DFT results

## FeIr8 [I4/mmm], +1% biaxial strain in the (001) plane
PBEsol+DMFT results
calculated energy band gap: 0.00 eV

## orthorhombic SO$_2$ [Aea2], pressurized to 2 GPa
DD-PBE0 results
calculated energy band gap: 6.04 eV

## orthorhombic CSe$_2$ [Cmce], pressurized to 4 GPa
evGW0@r2SCAN results
calculated energy band gap: 2.50 eV

## orthorhombic ordered Sn$_{0.375}$Si$_{0.625}$ [Pmm2], fixed Ge$_3$Si$_5$ cell
r2SCAN+rVV10 results
calculated energy band gap: 0.00 eV

## Na2MgTiS4 [I-42m]
DSH results
calculated energy band gap: 3.57 eV

## monoclinic AlGa$_6$N$_2$As$_5$ [Cm], fixed Ga$_6$AlN$_2$P$_5$ cell
LDA results
calculated energy band gap: 0.35 eV

## Sn2Te3 [P1], +1% biaxial strain in the (001) plane
sX-LDA results
calculated energy band gap: 0.49 eV

## CuInS2 [Fdd2], I-4 order
evGW0@r2SCAN results
calculated energy band gap: 0.52 eV
measured: CuInS2 (chalcopyrite, I-42d): band gap = 1.5 eV (298 K)